Calculated properties

crystal  symmetry  case  theory  remark  substitution energy [eV]
A15 IrMo₃  -  Pt at the Ir position, 1-in-8 replacement  LDA  doubtful: it includes the strain energy of another functional's geometry  -0.05
ordered InP₀.₅As₀.₂₅Sb₀.₂₅  I-4, tetragonal  Se at the P position (site 1 of 2), 1-in-10 replacement  rVV10  doubtful: it includes the strain energy of another functional's geometry  -0.49
Cu₄Ni₃Co  P4mm, tetragonal  Li at the Cu position (site 2 of 3), 1-in-16 replacement  PET-OMat-S (machine-learned potential)  -  -0.21
hexagonal tungsten disilicide  -  Cr at the W position, 1-in-9 replacement  r²SCAN  -  0.14